Task: estimate the r2SCAN result for MgTaPt6 in P4/mmm.
Answer: ΔHf -0.8 eV per atom

Q: What does r2SCAN give for Cu₄InGe in F4̄3m, #216?
A: The ΔHf is 0.1 eV per atom.

Q: What does r2SCAN give for Ti3VAl2N2 in P3m1?
A: The ΔHf is -1.2 eV per atom.

Q: What does r2SCAN give for KLiSeO₃·2H₂O in P1, #1?
A: The ΔHf is -1.3 eV per atom.

Q: What does r2SCAN+rVV10 give for C₈H₂₄InPSi₂ in P1̄, #2?
A: The ΔHf is -0.2 eV per atom.

Q: What does r2SCAN+rVV10 give for K3AgCu2Cl8 in P-3m1?
A: The ΔHf is -1.4 eV per atom.

Q: What does r2SCAN give for HoAlGe in Cmcm, #63?
A: The ΔHf is -0.7 eV per atom.

Q: What does r2SCAN give for ZnInF₄ in P1, #1?
A: The ΔHf is -2.5 eV per atom.

Q: What does r2SCAN give for TaWNi6 in Pmm2?
A: The ΔHf is -0.2 eV per atom.

Q: What does r2SCAN give for Ni4Pt5 in I4/mmm?
A: The ΔHf is -0.1 eV per atom.

Task: estimate the r2SCAN result for Ca₂PdAuP₂ in P6̄m2, #187.
Answer: ΔHf -1.1 eV per atom

Q: What does r2SCAN give for Sc₆Co₂In in Immm, #71?
A: The ΔHf is -0.3 eV per atom.

Q: What does r2SCAN give for Ba₂Ir₄Sn₅ in Cmcm, #63?
A: The ΔHf is -0.5 eV per atom.

Q: What does r2SCAN+rVV10 give for C₄₀H₂₀F₁₀O₆ in P1̄, #2?
A: The ΔHf is -0.3 eV per atom.

Task: estimate the r2SCAN+U result for K3La2CeO6 in C2/m.
Answer: ΔHf -3.0 eV per atom

Task: estimate the r2SCAN+rVV10 result for Ba₂EuTe₃ in P3̄m1, #164.
Answer: ΔHf -2.1 eV per atom

Task: estimate the r2SCAN result for Sr₃Al₈ in Immm, #71.
Answer: ΔHf -0.3 eV per atom

Task: estimate the r2SCAN result for Zr4NiZn in I422.
Answer: ΔHf -0.2 eV per atom

Q: What does r2SCAN give for YGaSi in P6₃/mmc, #194?
A: The ΔHf is -0.7 eV per atom.

Task: estimate the r2SCAN+rVV10 result for C₁₄H₁₉NO₅ in P1, #1.
Answer: ΔHf -0.3 eV per atom

Q: What does r2SCAN+rVV10 give for Fr5AgBi2 in R-3m?
A: The ΔHf is -0.4 eV per atom.

Task: estimate the r2SCAN result for Na₃B₂₀ in Cmmm, #65.
Answer: ΔHf -0.1 eV per atom

Task: estimate the r2SCAN+rVV10 result for NpSe₂Cl₂ in C2/m, #12.
Answer: ΔHf -1.6 eV per atom

Q: What does r2SCAN give for Gd2Zn17 in R-3m?
A: The ΔHf is -0.3 eV per atom.

Q: What does r2SCAN give for MnCo5Ge3 in P63/mcm?
A: The ΔHf is 0.0 eV per atom.

Q: What does r2SCAN+U give for Y8Cu7MgO20 in P1?
A: The ΔHf is -2.7 eV per atom.

Task: estimate the r2SCAN result for Y₂RhCu₂ in C2/m, #12.
Answer: ΔHf -0.4 eV per atom

Task: estimate the r2SCAN+U result for FeCrO₃ in R3̄, #148.
Answer: ΔHf -2.0 eV per atom

Task: estimate the r2SCAN+rVV10 result for Ba₅Sb₅As₂ in C2/m, #12.
Answer: ΔHf -1.0 eV per atom

Task: estimate the r2SCAN result for MgRhSi in Pnma, #62.
Answer: ΔHf -0.7 eV per atom

Task: estimate the r2SCAN result for Fe3S4 in P-1.
Answer: ΔHf -0.4 eV per atom

Task: estimate the r2SCAN result for TlHF2 in I4/mcm.
Answer: ΔHf -1.8 eV per atom